Computed values

We ran PBEsol+D3(BJ) on the (110) surface of GaSb (P4/mmm) (5.8 Å film) and found that its work function φ is 4.74 eV. Experimentally, GaSb (F-43m) has a work function of 4.76 eV (single crystal, (110) face, p-type).
When a (100) thin film of titanium monosilicide (~10 Å thick, outermost Si replaced by C) is calculated with LDA, the work function φ is 3.28 eV.
We ran PBEsol on a L12 Co₃Ta(111) slab (6.2-Å-thick slab) and found that its work function φ is 5.06 eV.
When a hexagonal CrMo₃N₄(112̄0) slab (P6̄m2) (7.0-Å-thick slab) is calculated with PBE (remark: doubtful), the work function φ is 4.24 eV.
We ran rev-vdW-DF2 on the (110) surface of HfTiC2 (P4/mmm) (8.9 Å film) and found that its work function φ is 4.34 eV.
When a hexagonal tungsten mononitride(112̄0) slab (P6̄m2) (9.9-Å-thick slab) is calculated with PBEsol, the work function φ is 4.53 eV. When WN (phase not stated) is measured, the work function is 5 eV (capacitor top electrode material).
When a cubic AlCo₂V(110) slab (Fm3̄m) (8.0-Å-thick slab) is calculated with PBEsol, the work function φ is 4.83 eV.
When a rock-salt niobium monocarbide(001) slab (Fm3̄m) (11.2-Å-thick slab) is calculated with r2SCAN, the work function φ is 3.64 eV. Experiment gives NbC (Fm-3m) a work function of 4.02 eV (298 K).
When the (110) surface of Ni3Sn4 (C2/m) (11.4 Å film) is calculated with r2SCAN, the work function φ is 4.53 eV.
We ran PBE on a hexagonal Co₂PBr(112̄0) slab (P6̄m2) (8.1-Å-thick slab) and found that its work function φ is 5.35 eV.
When a cubic trimanganese silicide(110) slab (Fm3̄m) (6.0-Å-thick slab) is calculated with r2SCAN (remark: doubtful), the work function φ is 4.66 eV.
When a sheet of WReS3Te (P21/m) (2 layers) is calculated with r2SCAN+rVV10, the work function φ is 4.00 eV.
When the (11-20) surface of AgBiS2 (R-3m) (6.1 Å film) is calculated with PW91, the work function φ is 4.58 eV.
When a trigonal SnPdNiAu(112̄0) slab (P3m1) (6.0-Å-thick slab) is calculated with PBEsol (remark: doubtful: the cells may differ in a second way, such as a distortion that only some of them made, so their differences needn't come from the stated change), the work function φ is 4.65 eV.
We ran PBEsol on a cubic CdLi₃(110) slab (Fm3̄m) (7.0-Å-thick slab) and found that its work function φ is 3.49 eV.
When a freestanding sheet of monoclinic Mo₂TaS₅Se (Cm) (2 ML) is calculated with optB88-vdW (remark: doubtful), the work function φ is 6.12 eV.